Simulation summary

Calculations on the IrTaO$_4$ (100) surface (C2/m) (5.9 Å thick) with r2SCAN yield an E$_{surf}$ of 1.0 J/m^2. With WC, we obtain for the NiFeCaSi$_2$ (100) surface (I$\bar{4}$m2) (5.8 Å thick) (remark: doubtful: it includes the strain energy of another functional's geometry) an E$_{surf}$ of 1.9 J/m^2. Calculations on the MoSi2-type Al$_2$Os (001) surface (4.1 Å thick) with WC (remark: doubtful: it includes the strain energy of another functional's geometry) yield an E$_{surf}$ of 2.1 J/m^2. Calculations on the PtRh$_2$ (0001) surface (P$\bar{3}$m1) (13.2 Å thick) with PBEsol yield an E$_{surf}$ of 2.6 J/m^2. Calculations on the (10-10) surface of URuGa (P-62m) (17.4 Å film) with r2SCAN (remark: doubtful) yield an E$_{surf}$ of 1.6 J/m^2. With PBEsol+D3(BJ), we obtain for the (100) surface of K2NaI3 (Immm) (4.8 Å film) (remark: doubtful: it includes the strain energy of another functional's geometry) an E$_{surf}$ of 0.3 J/m^2. Calculations on the Al$_2$MgGeO$_6$ (010) surface (C2/c) (10.2 Å thick) with MACE-MPA-0 (machine-learned potential) yield an E$_{surf}$ of 1.3 J/m^2. Calculations on the ThNa$_2$F$_6$ (11$\bar{2}$0) surface (P$\bar{3}$1m) (11.3 Å thick) with PET-MAD-S 1.6 (machine-learned potential) yield an E$_{surf}$ of 0.5 J/m^2. Calculations on the WZrSi (001) surface (Pnma) (8.2 Å thick) with r2SCAN yield an E$_{surf}$ of 2.6 J/m^2. Calculations on the Ga$_2$AlLi$_3$O$_6$ (010) surface (Cm) (13.8 Å thick) with HSE12 (remark: doubtful: it includes the strain energy of another functional's geometry) yield an E$_{surf}$ of 0.8 J/m^2. Calculations on the SnPb$_2$S$_3$ (100) surface (Imm2) (8.3 Å thick) with SCAN (remark: doubtful: it includes the strain energy of another functional's geometry) yield an E$_{surf}$ of 0.3 J/m^2. With r2SCAN, we obtain for the (010) surface of Ni3Si4 (C2/m) (5.4 Å film) an E$_{surf}$ of 1.8 J/m^2. With PET-OMat-S (machine-learned potential), we obtain for the MoW (010) surface (Amm2) (8.9 Å thick) an E$_{surf}$ of 3.0 J/m^2. Calculations on the AuSc$_3$O$_6$ (100) surface (P$\bar{1}$) (6.4 Å thick) with HSE06 yield an E$_{surf}$ of 1.3 J/m^2. With LDA+SOC, we obtain for the (110) surface of MgZrRhIn (F-43m) (9.3 Å film) an E$_{surf}$ of 1.7 J/m^2. With r2SCAN, we obtain for the Zn$_2$CdO$_3$ (100) surface (I$\bar{4}$m2) (8.3 Å thick) an E$_{surf}$ of 1.0 J/m^2.